Computed values

When Hg2ZnSTe2 [P3m1] is calculated with PET-MAD-S 1.6 (machine-learned potential), the lowest optical phonon at the zone centre (negative if imaginary) is 17.91 cm⁻¹.

When Ga3NPSb [#8] is calculated with PBEsol, the lowest optical phonon at the zone centre (negative if imaginary) is 56.05 cm⁻¹.

When SnAu2In2 [#11] is calculated with PBEsol, the lowest optical phonon at the zone centre (negative if imaginary) is 25.37 cm⁻¹.

We ran PBEsol on Sn2InMg7 [#139] and found that its lowest optical phonon at the zone centre (negative if imaginary) is 48.44 cm⁻¹.

We ran MACE-MPA-0 (machine-learned potential) on CuSbSe [#62] and found that its lowest optical phonon at the zone centre (negative if imaginary) is 22.87 cm⁻¹.

We ran PET-OMAD-S (machine-learned potential) on MgYRh [P-62m] and found that its lowest optical phonon at the zone centre (negative if imaginary) is 97.74 cm⁻¹.

When Mn2FePdNi2 [P4mm] is calculated with PBEsol, the lowest optical phonon at the zone centre (negative if imaginary) is 97.51 cm⁻¹.

We ran PBEsol on Cr3B2 [#127] and found that its lowest optical phonon at the zone centre (negative if imaginary) is 223.7 cm⁻¹.

We ran MACE-MPA-0 (machine-learned potential) on MoNi2 [I4/mmm] and found that its lowest optical phonon at the zone centre (negative if imaginary) is 111.9 cm⁻¹.

When ordered Sr0.375Ca0.625 [#166] is calculated with PBEsol, the lowest optical phonon at the zone centre (negative if imaginary) is 22.38 cm⁻¹.

We ran PBEsol on AlCu5Pt6 [#65] and found that its lowest optical phonon at the zone centre (negative if imaginary) is 74.10 cm⁻¹.

We ran PET-OMAD-S (machine-learned potential) on AuPtHf2 [#11] and found that its lowest optical phonon at the zone centre (negative if imaginary) is 53.84 cm⁻¹.

We ran EAM (force field) on FeZr3 [#123] and found that its lowest optical phonon at the zone centre (negative if imaginary) is 123.0 cm⁻¹.

We ran rVV10 on FeTaTe2 [#156] and found that its lowest optical phonon at the zone centre (negative if imaginary) is 87.90 cm⁻¹.

When Ni2CoMo [#63] is calculated with MACE-MPA-0 (machine-learned potential), the lowest optical phonon at the zone centre (negative if imaginary) is 115.3 cm⁻¹.

We ran PET-MAD-S 1.6 (machine-learned potential) on Al2MoWN4 [#156] and found that its lowest optical phonon at the zone centre (negative if imaginary) is 62.54 cm⁻¹.

When VNb2TaN4 [#187] is calculated with MACE-MPA-0 (machine-learned potential), the lowest optical phonon at the zone centre (negative if imaginary) is 99.87 cm⁻¹.

When Ni2PtRu [#123] is calculated with PBEsol, the lowest optical phonon at the zone centre (negative if imaginary) is 102.1 cm⁻¹.

We ran PET-OMat-S (machine-learned potential) on SnCuAgTe3 [#11] and found that its lowest optical phonon at the zone centre (negative if imaginary) is 29.46 cm⁻¹.

We ran PBEsol on TiAlSiN [#186] and found that its lowest optical phonon at the zone centre (negative if imaginary) is -25.50 cm⁻¹.

We ran PET-OMAD-S (machine-learned potential) on ScCsS2 [#194] and found that its lowest optical phonon at the zone centre (negative if imaginary) is 48.14 cm⁻¹.

We ran PBEsol on MgLaSn [I4/mmm] and found that its lowest optical phonon at the zone centre (negative if imaginary) is 62.25 cm⁻¹.

We ran PBEsol on Ga5P3Sb2 [Imm2] and found that its lowest optical phonon at the zone centre (negative if imaginary) is 45.77 cm⁻¹.

We ran PBEsol on Pb4SSe2Te [#160] and found that its lowest optical phonon at the zone centre (negative if imaginary) is 36.91 cm⁻¹.

When ZnZrHfMg [#99] is calculated with PET-OMat-S (machine-learned potential), the lowest optical phonon at the zone centre (negative if imaginary) is 95.59 cm⁻¹.

We ran r2SCAN on ScCoGe [P-62m] and found that its lowest optical phonon at the zone centre (negative if imaginary) is 86.77 cm⁻¹.

We ran rVV10 on Zr3NbTe8 [R-3m] and found that its lowest optical phonon at the zone centre (negative if imaginary) is 47.66 cm⁻¹.

When Cd5SSeTe3 [R3m] is calculated with Stillinger-Weber (force field), the lowest optical phonon at the zone centre (negative if imaginary) is 33.53 cm⁻¹.

When Al3Pd2IrY3 [#189] is calculated with PBEsol, the lowest optical phonon at the zone centre (negative if imaginary) is 89.23 cm⁻¹.

When Sc4Ru3Si [P4/mmm] is calculated with PBEsol, the lowest optical phonon at the zone centre (negative if imaginary) is 80.10 cm⁻¹.

We ran PBEsol on SnGe4Se2Te3 [#160] and found that its lowest optical phonon at the zone centre (negative if imaginary) is 25.80 cm⁻¹.

When Pd5Au2Te [I4/mmm] is calculated with PBEsol, the lowest optical phonon at the zone centre (negative if imaginary) is 73.56 cm⁻¹.